Formula & Space group & System & Functional & Remark & Result \\
\hline
Ga7P6As & No. 8 & - & HSE06 & - & theoretical largest eigenvalue gap in the neighborhood of the Fermi level 2.186 eV; theoretical occupied-unoccupied gap 2.186 eV \\
thortveitite-type Sc2Ge2O7 & No. 12 & - & HSE06 & - & theoretical largest eigenvalue gap in the neighborhood of the Fermi level 6.270 eV; theoretical occupied-unoccupied gap 6.270 eV \\
K2Zn3O4 & C2/c & N substituting for O (site 1 of 2), 1 in 16 & LDA & - & theoretical largest eigenvalue gap in the neighborhood of the Fermi level 1.107 eV; theoretical occupied-unoccupied gap 0.151 eV \\
YSc2Al3N6 & P-3m1 & - & PBE0 & - & theoretical largest eigenvalue gap in the neighborhood of the Fermi level 1.676 eV; theoretical occupied-unoccupied gap 1.676 eV \\
CaCrF6 & No. 148 & - & r2SCANh & doubtful & theoretical largest eigenvalue gap in the neighborhood of the Fermi level 2.236 eV \\
Sn2WMo2S10 & P1 & - & TPSSh & - & theoretical largest eigenvalue gap in the neighborhood of the Fermi level 0.803 eV; theoretical occupied-unoccupied gap 0.803 eV \\
Al2Ge2O7 & No. 11 & Si_Ge (site 1 of 2), 1 in every 8 substituted & HSE06 & - & theoretical largest eigenvalue gap in the neighborhood of the Fermi level 5.105 eV; theoretical occupied-unoccupied gap 5.105 eV \\
Li2AcBS4 & No. 121 & Ba_Ac, 1 in every 4 substituted & PBEsol & - & theoretical largest eigenvalue gap in the neighborhood of the Fermi level 1.950 eV; theoretical occupied-unoccupied gap 0.000 eV \\